First-principles data

[DFT-r2SCAN] rhombohedral V₃N₂ (R3̄c), Cl at an interstitial site (remark: with one N atom pushed out of its site, with the framework broken): binding energy of an extra chlorine atom to the host lattice = -3.91 eV
[DFT-r2SCAN] monoclinic Ca₂Pt₆Ge (C2/m), Cl at an interstitial site: binding energy of an extra chlorine atom to the host lattice = -0.96 eV, partial atomic volume of a single added Cl atom = 14.5 Å3, change in total cell magnetisation on addition of one chlorine atom = 0.00 μ_B
[DFT-r2SCAN] hexagonal ruthenium trioxide (P6₃22), Cl at an interstitial site: binding energy of an extra chlorine atom to the host lattice = -2.68 eV, partial atomic volume of a single added Cl atom = 18.8 Å3, change in total cell magnetisation on addition of one chlorine atom = 0.69 μ_B
[DFT-r2SCAN] rhombohedral Hf₂CN (R3̄m), Cl at an interstitial site (remark: with one N atom pushed out of its site, with the framework broken): binding energy of an extra chlorine atom to the host lattice = -6.17 eV